Formula  Space group  System  Functional  Remark  Result
Mo(PF3)6(g) + 18 CH3CH2OH(g) → Mo(s) + 18 CH3CHO(g) + 6 PH3(g) + 18 HF(g)  -  -  RPBE//rev-vdW-DF2  this method missed its lab check, putting depositions too far uphill  reaction energy without zero-point or thermal corrections 21.86 eV; Gibbs free energy of reaction at 200 °C and 1 bar partial pressure of each gas 1.12 eV; Gibbs free energy of reaction at 300 °C and 1 bar partial pressure of each gas -2.44 eV; Gibbs free energy of reaction at 400 °C and 1 bar partial pressure of each gas -6.01 eV
gaseous ZrCl3(OSiH3)  -  name: trichloro(siloxo)zirconium  binary-encounter-Bethe (BEB) theory on Hartree-Fock orbitals with an ωB97M-V threshold  not checked against measurements; Hartree-Fock's electronic state may differ from DFT's  total electron-impact ionization cross section at the peak 17.3 Å²; incident electron energy at maximum ionization cross section 74 eV
Ru(0001) (clean surface)  -  reaction HfCp(NMe2)3 → C11H22HfN3* + H* (by C-H scission; HfCp(NMe2)3 = (cyclopentadienyl)tris(dimethylamido)hafnium) at a full inhibitor layer of benzenethiol (bound by PhSH → C6H5* + S* + ½ H2; 1.9 per nm²), in-plane cell area 1.57 nm², pressure of the gas 10 Pa  transition-state theory on rev-vdW-DF2//r²SCAN+rVV10  not checked against measurements; the inhibitors move aside, over an unknown barrier; with estimated vibrations  Arrhenius parameter Ea for the rate constant from the adsorbed state at 250 °C 1.90 eV; lg(k/s⁻¹) for the reaction starting from the adsorbed state, 250 °C -9.9; log10 of the probability of reaction per gas-surface collision at 250 °C -22.4
gas-phase reaction Bi(NEtMe)3 + H2O → Bi(NEtMe)2(OH) + HNEtMe  -  -  transition-state theory on ωB97M-V//PBE0-D3(BJ)  not checked against measurements; the barrier from the reactants' complex may be much higher  base-10 logarithm of the per-molecule reaction rate in s⁻¹ at 200 °C and p(co-reactant) = 100 Pa 1.7; base-10 logarithm of the per-molecule reaction rate in s⁻¹ at 300 °C and p(co-reactant) = 100 Pa 1.8; base-10 logarithm of the per-molecule reaction rate in s⁻¹ at 400 °C and p(co-reactant) = 100 Pa 1.9
clean AlN(10-10) surface  -  surface Al atom (bonded to 3 N, and to Cl of the adsorbate; level with the adsorbate-free surface's top heavy atom; Al-N 1.78 to 1.90 Å, Al-adsorbate Cl 2.36 Å; one of 2 alike) beside intact adsorbed HfCl4, adsorbed at a surface density of 1.08 × 10¹⁴ per cm²  r²SCAN ΔSCF on r²SCAN+rVV10 geometries  its lab check passed, but had no case like this  XPS chemical shift of Al 2p3/2 from the substrate component 0.56 eV; Al 2p3/2 core-level shift excluding final-state screening, relative to the same line of the substrate 0.44 eV; final-state component of the Al 2p3/2 CLS (referenced to the substrate line) 0.12 eV
wurtzite GaN  -  Sn_Ga–V_Ga complex, M_tot = 1 μ_B at q = -1, M_tot = 0 μ_B at q = -2  HISS  such barriers missed their lab check, and real ones can be far lower  classical electron-capture energy barrier from the crossing of the configuration-coordinate curves, initial charge -1 0.30 eV; nonradiative electron capture barrier in the Marcus approximation, charge state -1 before capture 0.33 eV; Marcus hole-capture barrier, q = -2 0.92 eV
cubic O3Sc2  -  V_O–V_O complex, ground-state structure at each charge state q  DD-r²SCAN  not checked against measurements  relaxation volume ΔV_rel of the +1 charge state, Fermi energy at the valence band edge 0.6 Å3; V_rel (q = +1, EF = CBM) 2.0 Å3
GB diffusion of Cu in fcc Au, Σ9 (221)[1-10] symmetric tilt boundary  -  -  DFT (PBEsol)  the same calculation in r2SCAN missed its lab check  solute segregation energy from the preferred site in bulk gold (negative for binding) -0.01 eV
bare W(110)  -  surface W atom (bonded to H and 10 W; level with the adsorbate-free surface's top heavy atom; one of 3 alike) beside reacted H2 (split into 2 × H (on W)), coverage 0.88 per nm²  r²SCAN+rVV10  other products may be lower  interatomic distance between bonded W and H atoms 2.05 angstrom; lower end of the W–W bond-length range 2.69 angstrom; longest W–W bond length 3.16 angstrom
otherwise hydrogen-terminated Si(001) 2x1 surface  -  reaction GeH3CH3(g) → GeH2CH3* + H* (dissociative adsorption) at the two atoms of one dimer (bare Si and bare Si), lateral cell area of 2.36 nm²  HSE06-D3(BJ)//r²SCAN+rVV10 with a ωB97M-V cluster correction  not checked against measurements  reactant adsorption energy (negative if bound) -0.56 eV; overall reaction energy, from the separated reactants to the product -2.65 eV
N(CH3)2(ads) on Si-terminated WSi2(112), tetragonal phase  -  -  RPBE//rev-vdW-DF2  the same calculation in rev-vdW-DF2 missed its lab check  formation energy taking CH4(g), NH3(g) and H2(g) as reference states 1.47 eV
N on O's site in amorphous In-Zn oxide (In:Zn = 1:5)  -  at an O site originally bonded to Zn at 2.02 Å, Zn at 2.04 Å, Zn at 2.05 Å, In at 2.30 Å  HISS  a learned potential made the glass; not checked against measurements, and a related check on crystals missed; a single hole may be bound too weakly; one site in one model  effective correlation energy U -0.41 eV
zinc-blende Si0.5Ge0.5  -  P_Si–H_i complex, an ordered alloy, charge +1, spin 1/2, about C3v symmetry, nucleus: Si with 4 Ge at 2.38 to 2.40 Å, 6.57 Å from the atom with the most spin, mean of 3 alike  PBEsol on HSE06 geometries  this charge is never the stable one; rough, as it's sensitive to the k-mesh; the isotropic part lacks core polarization  isotropic HFCC of ²⁹Si -11.1 MHz; anisotropic ²⁹Si hyperfine constant b (A∥ = a + 2b) 0.09 MHz
eta-MgZn2  P63/mmc  r2SCAN structure  HSE06 + Boltzmann transport with a constant mean free path  the same calculation in r2SCAN missed its lab check  Hall carrier concentration nH at 295 K (from the magnitude of the mean RH) 1.93 ×10²² cm⁻³; ratio of Hall mobility to mean free path (in nm) at 295 K 1.99 cm² V⁻¹ s⁻¹
second transition state in the aqueous cleavage of the Si-O bond of Si(OH)2(O⁻)-OSiH3 (a cluster model of SiO2 in an alkali) by HF  -  3 further explicit waters, etchant at 1 mol/L, associative path; at this point: Si-O breaks  B3LYP-D4/C-PCM  -  Si–O distance to the leaving group 2.348 angstrom; abs(ν_imag) 124 1/cm
reaction Ni(CH2CHCH2)2* + H* → Ni(CH2CHCH2)* + CH3CHCH2* on the Al/Ni-terminated NiAl(110) surface  -  -  RPBE//rev-vdW-DF2  -  Ea relative to separately adsorbed reactants 0.49 eV